When Pd2SnPbF12 [R-3m] is calculated with PBEsol (remark: doubtful: the cell and its end members may not have kept one structure), the energy of mixing from PdPbF6 and PdSnF6 in the R-3m structure is -0.121 meV/atom.